DFT results

formula; case; functional; remark; initial-state O 1s core-level shift (CLS) from the mean O binding energy in the defect-free film [eV]; change in the atom's initial-state O 1s binding energy on introducing the defect [eV]
low-density non-crystalline InGaZnO₄ (mass density 5.53 g/cm³); "O atom (bonded to 1 In, 1 Ga and 1 Zn; 2.90 Å from the defect) at an O vacancy (charge +2; the missing O was bonded to 1 Ga and 2 Zn; nearest metals Zn at 2.2 Å, Ga at 2.3 Å, Zn at 2.5 Å, Zn at 3.1 Å and Ga at 3.7 Å)"; r2SCAN; "not checked against measurements; a learned potential made the glass; without the cell's charged background, about 0.2 eV higher per unit of positive charge; with the core hole its sign may differ"; -0.05; 0.21